Computed values

At the r2SCAN level, an extra V atom in amorphous Ru80P20 (relaxed from the largest voids, mean over sites) (remark: a learned potential made the glass) shows a q_Bader(V) at the energy minimum of 1.17 e, a V_Bader(V) at the energy minimum of 8.5 Å3, an atomic magnetic moment of V at a local energy minimum of 0 μ_B and an equilibrium distance between V and the closest atom of 2.36 Å. According to r2SCAN on r2SCAN+rVV10 geometries, a V atom (in C3H8O3V; bonded to 3 O, and to O of the surface) of the adsorbed product of the step O-VO(OiPr)2* + H2O → O-VO(OH)(OiPr)* + iPrOH (earlier: VO(OiPr)3 binds at O-H and loses OiPr as iPrOH) on (101) surface of α-cristobalite SiO₂ with a single-silanol density of 4.9 nm⁻² (coverage 0.61 per nm²) (remark: the product may have lower forms) has a ground-state QTAIM charge of V of 2.21 e. At the r2SCAN+rVV10 level, single V atom on unsupported 1H-phase WS₂ monolayer with one substitutional O at an upper-face S site (where it lands from above) shows a Bader charge of V of 1.18 e, a V magnetic moment (Hirshfeld) of 2.61 μ_B, a M_tot of 3 μ_B, a r_min(V–O) of 1.83 Å, a r_min(V–S) of 2.41 Å and a r_min(V–W) of 2.64 Å.